With LAK on r2SCAN geometries, we obtain for an O atom (bonded to 4 Zn; 3.18 Å from the defect) at an O vacancy (charge 0; the missing O was bonded to 3 In and 1 Zn; nearest metals Zn at 1.8 Å, In at 1.8 Å, In at 2.5 Å, In at 2.7 Å and Zn at 3.8 Å) in amorphous In-Zn oxide (In:Zn = 2:1) (remark: such values missed their lab check; a learned potential made the glass) a ¹⁷O NMR quadrupolar coupling parameter C_Q of 1.13 MHz.
Calculations on an O atom (bonded to 4 In; 3.71 Å from the defect) at an O vacancy with one H 2.3 Å away (charge -1; as H on metal; the missing O was bonded to 3 In; the metals nearest to the vacant site are In at 1.3 Å, In at 2.0 Å, In at 2.5 Å, In at 3.7 Å and In at 3.8 Å) in indium gallium oxide (amorphous, 3 In per 1 Ga) with DFT-r2SCAN (remark: such values missed their lab check; a learned potential made the glass; the structure isn't a minimum in HSE06; it may ionize in a larger cell; metals trap two of the electrons, and in HSE06 such forms are almost never as stable as charge +1) yield a ¹⁷O NMR quadrupolar coupling parameter C_Q of 3.23 MHz and an EFG asymmetry parameter η of 0.70.
With DFT-r2SCAN, we obtain for an O atom (bonded to 1 In and 3 Ga; to 1 In and 2 Ga without the defect; 2.89 Å from the defect) at interstitial H (charge -1; as a hydroxyl; nearest metals Ga at 2.3 Å, Ga at 2.5 Å, In at 2.5 Å, Ga at 2.9 Å and In at 3.0 Å) in indium gallium oxide (amorphous, 1 In per 2 Ga) (remark: such values missed their lab check; a learned potential made the glass; metals trap two of the electrons, and in HSE06 such forms are almost never as stable as charge +1; includes a lasting rearrangement of the glass) a ¹⁷O NMR quadrupolar coupling parameter C_Q of -1.14 MHz and an EFG asymmetry parameter η of 0.42.
With DFT-r2SCAN, we obtain for an O atom (bonded to 1 Ga and 2 Zn at 1.87 to 1.96 Å) in amorphous mixed oxide of indium, gallium and zinc in the atomic proportions 1:3:6 (defect-free, melt-quenched sample 7) (remark: such values missed their lab check; a learned potential made the glass) a ¹⁷O NMR quadrupolar coupling parameter C_Q of 4.94 MHz and an EFG asymmetry parameter η of 0.51.
Calculations on an O atom (bonded to 4 Zn; 3.61 Å from the defect) at an O vacancy with one H 2.5 Å away (charge -1; as H on metal; the missing O was bonded to 1 Ga and 3 Zn; the metals nearest to the vacant site are Ga at 1.6 Å, Zn at 1.6 Å, Zn at 1.7 Å, Zn at 2.5 Å and Ga at 3.2 Å) in gallium zinc oxide (amorphous, 1 Ga per 5 Zn) with LAK on r2SCAN geometries (remark: such values missed their lab check; a learned potential made the glass; metals trap two of the electrons, and in HSE06 such forms are almost never as stable as charge +1) yield a ¹⁷O NMR quadrupolar coupling parameter C_Q of 2.21 MHz.
With LAK on r2SCAN geometries, we obtain for an O atom (bonded to 1 In and 2 Ga; 2.56 Å from the defect) at an O vacancy holding one H (charge +1; as H on metal; the missing O was bonded to 2 In and 1 Ga; nearest metals Ga at 1.9 Å, In at 1.9 Å, In at 2.5 Å, Ga at 2.9 Å and Zn at 3.0 Å) in amorphous mixed oxide of indium, gallium and zinc in the atomic proportions 2:3:1 (remark: such values missed their lab check; a learned potential made the glass) a ¹⁷O NMR quadrupolar coupling parameter C_Q of 5.74 MHz.
With HSE06 on r2SCAN geometries, we obtain for an O atom (bonded to 3 Ga; 3.09 Å from the defect) at an O vacancy with one H 2.4 Å away (charge -1; as H on metal; the missing O was bonded to 3 Ga; the metals nearest to the vacant site are Ga at 1.5 Å, Ga at 1.7 Å, Ga at 2.1 Å, Ga at 3.1 Å and Zn at 3.4 Å) in amorphous Ga-Zn oxide (Ga:Zn = 5:1) (remark: such values missed their lab check; a learned potential made the glass; metals trap two of the electrons) a ¹⁷O NMR quadrupolar coupling parameter C_Q of 3.86 MHz.
With LAK on r2SCAN geometries, we obtain for an O atom (bonded to 3 Ga; 2.67 Å from the defect) at an O vacancy with one H 2.4 Å away (charge -1; as H on metal; the missing O was bonded to 4 Ga; the metals nearest to the vacant site are Ga at 1.2 Å, Ga at 1.5 Å, Ga at 3.2 Å, Ga at 3.4 Å and Ga at 3.4 Å) in a-Ga2O3 (remark: such values missed their lab check; a learned potential made the glass; metals trap two of the electrons) a ¹⁷O NMR quadrupolar coupling parameter C_Q of 7.02 MHz.